r²SCAN+D3(BJ) run on ZrSe2 [R-3m] finished: formation energy per atom = -1.6 eV atom⁻¹
PET-OMat-S (machine-learned potential) run on CoNiCu₃ [Cm, no. 8] finished: formation energy per atom = 0.0 eV atom⁻¹
HSE06 run on TaCu₆Al₅ [Cmmm, no. 65] (remark: doubtful: it includes the strain energy of another functional's geometry) finished: formation energy per atom = -0.1 eV atom⁻¹
HSE06+D3(BJ) run on C12H8AgN5O3 [C2] (remark: doubtful: it includes the strain energy of another functional's geometry) finished: formation energy per atom = 0.0 eV atom⁻¹
MS-PBEl run on ZrHg₂Sb [I4̄m2, no. 119] finished: formation energy per atom = -0.2 eV atom⁻¹
PET-OMat-S (machine-learned potential) run on SrY₂S₃ [P3̄m1, no. 164], P3̄m1 (form 1) before relaxation finished: formation energy per atom = -2.0 eV atom⁻¹
optPBE-vdW run on ordered GeS₀.₅Se₀.₅ [R3m, no. 160] finished: formation energy per atom = -0.3 eV atom⁻¹
PBEsol run on HfWS₄ [C2/m, no. 12] (remark: doubtful: it includes the strain energy of another functional's geometry) finished: formation energy per atom = -1.0 eV atom⁻¹
vdW-DF3-opt2 run on ScSbSe₃ [P2₁/m, no. 11] (remark: doubtful: it includes the strain energy of another functional's geometry) finished: formation energy per atom = -1.0 eV atom⁻¹
WC run on KAuSe [P4/nmm, no. 129] (remark: doubtful: it includes the strain energy of another functional's geometry) finished: formation energy per atom = -0.5 eV atom⁻¹
HSE06 run on Sn₃As₂Se₆ [P3̄1m, no. 162] (remark: doubtful: it includes the strain energy of another functional's geometry) finished: formation energy per atom = -0.2 eV atom⁻¹
PBEsol run on Ca₃MgZn₂N₂P₂ [Pm, no. 6] finished: formation energy per atom = -0.8 eV atom⁻¹